DFT results

rhombohedral HfNbSi₂N₅ (R3m, rhombohedral) was studied in r²SCAN, where its B0 equals 113 GPa.
Within r²SCAN, Bi2TiO5 (Cmc21) is found to have a B0 of 40 GPa.
Within r²SCAN, monoclinic Cs₁₂Ag₅BiAuTa₅Te₂₀Se₄ (C2, monoclinic) is found to have a B0 of 12 GPa.
Cu3Si (Pmmn) was studied in r²SCAN, where its B0 equals 164 GPa.
orthorhombic K₂AuAs (Cmcm, orthorhombic) was studied in r²SCAN, where its B0 equals 23 GPa.
Within r2SCAN+rVV10, triclinic ZnInAl₂AsSe₄ (P1, triclinic) is found to have a B0 of 44 GPa.
Within r²SCAN, trigonal RbHf₂Zr₃N₆ (P-3m1, trigonal) is found to have a B0 of 183 GPa.
Within GGA-PBEsol, hexagonal Lu₃Y₃MoAs₂ (P-62m, hexagonal) is found to have a B0 of 72 GPa.
hexagonal NaSc₁₂Zr₉S₂₄ (P-62m, hexagonal) was studied in r2SCAN+rVV10, where its B0 equals 72 GPa.
Within r²SCAN, tetragonal VBO₄ (I4₁/amd, tetragonal) is found to have a B0 of 280 GPa.
Within r²SCAN, Li2Zr9C6O6 (C2/m) is found to have a B0 of 129 GPa.
monoclinic AgMo₃O₁₀ (P2/c, monoclinic) was studied in r2SCAN+U, where its B0 equals 44 GPa.
Within r2SCAN+rVV10, Bi2MgTe4 (R-3m) is found to have a B0 of 32 GPa.
Within r²SCAN, orthorhombic CaTh₂Sb₃ (Immm, orthorhombic) is found to have a B0 of 65 GPa.
orthorhombic Mg₁₀Sb₂Te₇ (Imm2, orthorhombic) was studied in r2SCAN+rVV10, where its B0 equals 38 GPa.
Within r2SCAN+rVV10, orthorhombic NaCaSb (Pnma, orthorhombic) is found to have a B0 of 35 GPa.